Computed values

Q: What does r2SCAN meta-GGA give for orthorhombic Fe₂Mo₃O₁₂?
A: The computed min. direct gap is 2.16 eV and the computed E_gap with SO coupling is 2.14 eV.

Q: What does r²SCAN+U give for RbVF₄ (space group P6̄2m)?
A: The net spin moment is 0.00 μ_B/atom.

Task: estimate the HSE06 hybrid DFT result for RhV₇S₁₄ (space group P3̄).
Answer: computed energy band gap 0.28 eV

Task: estimate the r2SCAN meta-GGA result for TbP₅O₁₄ (space group P2₁/c).
Answer: compression modulus 64 GPa

Q: What does r2SCAN meta-GGA give for Ca12Ga8Al3Si12AsN36 (space group P1)?
A: The mean atomic volume is 12.0 Å3/atom.

Task: estimate the DFT (PBEsol) result for Th₃UC₄ (space group Cmmm).
Answer: mean atomic volume 17.3 Å3/atom

Task: estimate the r2SCAN meta-GGA result for Lu₂AgCuS₄ (space group P3m1).
Answer: mean atomic volume 21.0 Å3/atom

Task: estimate the r2SCAN meta-GGA result for Mg₂FeTi₃N₆ (space group Pmma).
Answer: net spin moment 0.00 μ_B/atom

Q: What does r2SCAN meta-GGA give for CaAu₅ (space group P6/mmm)?
A: The E_f is -0.43 eV per atom.

Q: What does r2SCAN meta-GGA give for V3Ge2C2 (space group R-3m)?
A: The density is 6.55 g/cm³, the energy above the convex hull of competing phases is 101 meV atom⁻¹, the cohesive energy of the solid is 5.66 eV per atom and the electronic density of states at the Fermi level N(EF) is 0.50 per eV per atom.

Task: estimate the HSE06 hybrid DFT result for W₃C₁₅As₂O₁₅ (space group P1̄).
Answer: computed min. direct gap 2.57 eV and computed E_gap with SO coupling 2.48 eV

Q: What does r2SCAN meta-GGA give for CsTa₁₄Si₁₄N₃₅ (space group P6̄) (remark: the magnetic order is undecided)?
A: The net spin moment is 0.06 μ_B/atom.

Task: estimate the r2SCAN meta-GGA result for LiMg₂BeGa₃Te₈ (space group P4̄).
Answer: E_f -0.67 eV per atom

Task: estimate the r²SCAN+rVV10 result for Cs2NaSiSe (space group P-42m).
Answer: E_f -0.83 eV per atom

Q: What does r2SCAN meta-GGA give for LiThCu₄(001) (space group Cmmm)?
A: The surface energy per unit area is 1.21 J m-2.

Q: What does r2SCAN meta-GGA give for SnV₄O₁₂ (space group R3̄)?
A: The density is 3.18 g/cm³, the energy above the convex hull of competing phases is 17 meV atom⁻¹ and the cohesive energy of the solid is 5.62 eV per atom.